Calculated properties

formula & symmetry & system & theory & remark & result \\
\hline
m-hafnium oxide & - & N$_\text{O}$, O site in a shell of 3 Hf, mean radius 2.08 Å, charge states +2 and +1 with net moments of 1 μB and 0 μB respectively, the +2 state being metastable & r2SCAN meta-GGA & one charge is never the lowest (negative U); from an extrapolated curve; such barriers missed their lab check, and real ones can be far lower & electron capture barrier from Marcus theory (initial charge state +2) 1.32 eV \\
Cl-covered Al(100) at a coverage of 0.8 Cl atoms/nm², starting from the clean surface & - & reaction Cl(g) → Cl(surface), simulation cell with a 1.27 nm² cross-section parallel to the surface & r2SCAN+rVV10 & this method missed its lab check & mean ΔE$_{rxn}$ from zero up to this coverage -3.52 eV \\
InGaZnO4 & P2/m & Hf on Ga's site, Ga and Zn ordered in rows, charge +1, atom: Ga with 5 O at 1.87 to 2.41 Å, 3.2 Å from the defect & PBEsol ΔSCF on r2SCAN geometries & such values missed their lab check, which had only other elements & change in gallium 2p binding energy from its perfect-crystal value 0.51 eV \\
Pd on Se's site in free-standing monolayer 2H-WSe2 & - & - & rev-vdW-DF2 & such values missed their lab check & acceptor ionization energy (0/-) 1.70 eV; (0/-) charge transition level below the CBM -0.10 eV; (0/-1) transition level referenced to vacuum -3.61 eV \\
bare Ru(0001) & - & reaction Ru(tmm)(CO)3 → C7H5O3Ru* + H* (by C-H scission; Ru(tmm)(CO)3 = tricarbonyl(trimethylenemethane)ruthenium) at a full inhibitor layer of butanethiol (bound by BuSH → C4H9S* + ½ H2; 5.7 per nm²), less one molecule per cell,, 1.57 nm² cell & r2SCAN+rVV10 & an unconfirmed saddle & q$_{Bader}$ of the reacting Ru atom at the transition state 0.21 e; q$_{Bader}$ of the reacting C atom at the transition state -0.30 e; q$_{Bader}$ of the reacting H atom at the transition state -0.01 e \\
In-Ga-O in the amorphous phase (In:Ga at. ratio 3:1) & - & O atom (bonded to 3 In and 1 Ga; 3.33 Å from the defect) at an O vacancy (charge +2; the missing O was bonded to 3 In and 1 Ga; nearest metals Ga at 1.9 Å, In at 2.3 Å, In at 2.5 Å, In at 2.5 Å and In at 3.4 Å) & HSE06 on r2SCAN geometries & such values missed their lab check; a learned potential made the glass; includes a lasting rearrangement of the glass & electric quadrupole coupling constant C_Q of the O-17 nucleus 2.57 MHz \\
fragmentation of adsorbed SiFCH$_3$ into CH$_3$ and SiF adspecies on Si-terminated NbSi$_2$(10$\bar{1}$2) & - & - & harmonic transition-state theory on rev-vdW-DF2 & this method missed its lab check on barriers & log10 of the forward rate coefficient in s⁻¹ at 200 °C 3.3; log10 of the forward rate coefficient in s⁻¹ at 300 °C 4.8; log10 of the forward rate coefficient in s⁻¹ at 400 °C 5.8; log10(k$_{rev}$/s⁻¹) at 300 °C, per site at unit coverages 1.1 \\
O_i near the a-SiO$_2$/a-InGaZnO$_4$ interface & - & a-InGaZnO$_4$ side, 3.0 Å from interface 2, nearest neighbors 1 In and 1 O (q = +1), 3 In (q = -2) & HSE06 hybrid DFT & one site in one model; the glass itself may hold the carrier; includes a wider rearrangement of the stack; not converged with the cell's size; its depth differs with its charge; this method missed its lab check; includes rebonding & 1D configuration coordinate offset ΔQ, charge states 0/-2 27.4 amu^½ Å \\
C11b WSi$_2$ (114)[1$\bar{1}$0] symmetric tilt grain boundary containing interstitial C & - & solute coverage of one atom per 0.82 nm² & r2SCAN meta-GGA & not checked against measurements & segregation energy at the most stable site, relative to an interstitial site in bulk WSi$_2$ (negative = favourable) -3.03 eV \\
clean (110) surface of tungsten & - & Si atom (in SiH; bonded to H, and to 3 W of the surface; one of 2 alike) of reacted Si2H6 (split into 2 × SiH3 (on W)), adsorbed at an areal density of 0.88/nm² & PBEsol ΔSCF on r2SCAN+rVV10 geometries & not checked against measurements; other products may be lower & work-function-corrected Si 2p3/2 BE shift (adsorbate-free surface Φ added) relative to Si bonded to 3 H and Si in gas-phase Si$_2$H$_6$ -1.85 eV \\
amorphous oxide with a metal composition of In:Ga:Zn = 1:2:1 & - & O atom (bonded to 2 In and 2 Ga; 2.37 Å from the defect) at an O vacancy holding two H (charge +2; as one H on metal and a hydroxyl; the missing O was bonded to 2 In, 1 Ga and 1 Zn; nearest metals Zn at 2.0 Å, Ga at 2.1 Å, In at 2.5 Å, In at 2.9 Å and Ga at 3.2 Å) & r2SCAN meta-GGA & not checked against measurements; a learned potential made the glass; without the cell's charged background, about 0.2 eV higher per unit of positive charge; with the core hole its sign may differ & initial-state chemical shift of the O 1s binding energy from its mean in the defect-free film 0.37 eV; initial-state ΔBE(O 1s) vs. the same atom without the defect 0.39 eV \\
substitutional La on the Hf site with a paired O vacancy at the 180° domain boundary on the (100) plane in polar Pca2₁ HfO$_2$ & - & with the tetragonal pattern reversed and the polar layers in register, charge +1, defect at (0, 0, 0) and (0.25, -0.25, 0.25) of the non-polar parent's cell, 3-fold O site, one defect per 51 Å² of wall & r2SCAN+rVV10 & not checked against measurements; the defect's form is only metastable; uncorrected for its images' field, which can attract the wall & magnitude of the defect energy difference between the two domains 0.012 eV \\
amorphous SiO2 of ordinary density, built by bond switching & - & one Ar atom, at one cell's bottleneck, in a ring of 7 Si and 7 O atoms, centred 2.33 Å from the nearest atom of the undisturbed glass, closest contact Ar to O 2.58 Å & r2SCAN+rVV10 & the glass is a bond-switching model & length of the activated jump 4.9 angstrom; largest net atomic displacement in the glass network on barrier crossing 0.2 angstrom; E$_m$ of that single hop from its higher-energy site (coarser settings) 0.77 eV; single-jump E$_a$ from the more stable side (coarser settings) 1.08 eV \\
amorphous TiO2 with 4.1 OH per nm², carrying the product of O-H* + MoCl5 → O-MoCl4* + HCl & - & reaction MoCl4* + H2 → MoHCl3* + HCl, 1.46 nm² cell, gas at 10 Pa & transition-state theory on HSE06-D3(BJ)//r2SCAN+rVV10 & not checked against measurements; one patch of a glass that a learned potential made & Arrhenius activation energy of the surface reaction starting from the adsorbed state at 250 °C 1.06 eV; log10(k/s⁻¹) from the adsorbed state at 250 °C 1.7; log10(k$_{rev}$/s⁻¹) at 250 °C 12.4; Arrhenius-form activation energy for release of the gaseous product from the surface at 250 °C 0.50 eV; log10[k$_{des}$(product) (s⁻¹)] at 250 °C 10.6; log10 of the reaction probability at 250 °C -13.0 \\
O_i near the a-HfO$_2$/a-In$_3$GaZn$_2$O$_8$ interface & - & 1.8 Å into the amorphous In3GaZn2O8 from interface 1, bonded to 1 Hf + 1 In + 1 O at charge +2, bonded to 2 Hf + 1 Zn at charge -2 & HISS & one site in one model; one charge is only metastable; the glass itself may hold the carrier; its depth differs with its charge; the same calculation in HSE06 missed its lab check & (+2/+1) charge transition level above the a-In$_3$GaZn$_2$O$_8$ VBM -0.15 eV \\
rhombohedral Ba$_2$Mg$_{17}$ & R$\bar{3}$m & r2SCAN lattice parameters and atomic positions & PBEsol + Boltzmann transport with a constant mean free path & the same calculation in r2SCAN missed its lab check & ordinary Hall coefficient R$_0$ at 295 K in a weak field parallel to a (negative for electron-like carriers) 3.84 ×10⁻¹⁰ m³/C; low-field ordinary Hall coefficient R$_H$ at 295 K for B ∥ c 5.45 ×10⁻¹⁰ m³/C; directionally averaged low-field Hall coefficient R$_0$ at T = 295 K 4.38 ×10⁻¹⁰ m³/C \\